We ran DFT (r2SCAN) on BaSm2FeS5 (I4/mcm) and found that its Fe local moment (4f moments not included) is 3.21 Bohr magnetons.
When Ti6Ga2C (Fm-3m) is calculated with DFT (r2SCAN) (remark: elastically unstable), the elastic modulus c44 is 88.5 GPa.
We ran r2SCAN+rVV10 on rhombohedral NiS (112̄0) on orthorhombic RuP₂ (010) and found that its minimum atom–atom distance between film and substrate is 2.11 Å and its interface dipole potential step ΔV is 0.32 eV.
We ran DFT (r2SCAN) on the 197Au Mössbauer effect in AuSbO₃ (C2/m) and found that its quadrupole splitting (QS) at the Au site is -2.43 mm/s, its principal EFG component V_zz at the Au site is -22.8 ×10²¹ V/m² and its EFG asymmetry parameter η at the Au site is 0.14.